Computed values

RhCrZr2 (Cmmm, no. 65) by MACE-MPA-0 (machine-learned potential) -> incompressibility 124 GPa
Rh8Mo (I4/mmm, no. 139) by r²SCAN -> enthalpy of formation -0.14 eV per atom
TiTa2O6 (C2/m, no. 12), C2/m ordering, 67% unlike pairs by r²SCAN-L -> mean density of states in a window of roughly ±0.4 eV centred on EF 0.401 states/eV per atom, spin polarisation near the Fermi level 38.45 %, highest spin moment of any atom 1.026 μ_B
YCuO3 (R-3c), +1.6% biaxial strain in the (0001) plane by GGA-PBEsol -> cell volume per atom 10.7 Å³ per atom
AuCdF5 (P-1, no. 2), -0.75% biaxial strain parallel to (001) by HSE -> lattice parameter a 4.172 angstrom, b-axis lattice constant 5.248 angstrom, c 5.933 angstrom, ρ_calc 5.516 g/cc, mean nearest-neighbour (NN) spacing 1.966 angstrom, minimum distance from Au to its nearest neighbors 1.915 angstrom
CuAg2NiO4 (P2/m, no. 10), -1% biaxial strain parallel to (001) by GGA-PBEsol -> mean density of states in a window of roughly ±0.2 eV centred on EF 0.554 states/eV per atom, spin polarisation near the Fermi level -19.64 %, highest spin moment of any atom 0.517 μ_B
Ni2PtFe2Mn (Pmmm, no. 47) by PBEsol+DMFT -> largest long-lived d-shell local moment in the paramagnetic state 3.332 μ_B, max. instantaneous d moment 3.546 μ_B
Cu6CoNb2Ti (P4mm, no. 99) by GGA-PBEsol -> enthalpy of formation 0.02 eV per atom
Mo3Nb5 (P4/mmm, no. 123) by r²SCAN (remark: doubtful: two programs disagree under PBEsol) -> index of refraction at 589 nm 3.502, Im(ñ) at 589 nm 3.774
Sn2La5O12 (C2/m, no. 12) by BLYP -> mean density of states in a window of roughly ±0.4 eV centred on EF 0.868 states/eV per atom
Rb2Ag2HfS4 (C222) by rMS-RPBEl -> enthalpy of formation -1.01 eV per atom
Be2SnPbAs4 (I-4), at 3 GPa by HSE -> calculated electronic band gap 0.55 eV
PtCo6Rh (P-6m2, no. 187) by PET-OMat-S (machine-learned potential) -> elastic stiffness c44 80.68 GPa, VRH Poisson's ratio 0.198, polycrystalline P-wave velocity 4.477 km s⁻¹, polycrystalline transverse sound velocity 2.748 km s⁻¹, Debye temperature from elastic constants 395.1 K
Fe6ZnGe (P4/mmm) by PET-OMat-S (machine-learned potential) (remark: without LO-TO splitting) -> highest optical phonon frequency at Γ 279 cm-1
BiInCoNi3 (P-6m2, no. 187) by OFR2 -> mean density of states in a window of roughly ±0.2 eV centred on EF 0.825 states/eV per atom
BiSn3Cu4Ba2 (P-4m2, no. 115) by LDA -> mean density of states in a window of roughly ±0.2 eV centred on EF 0.459 states/eV per atom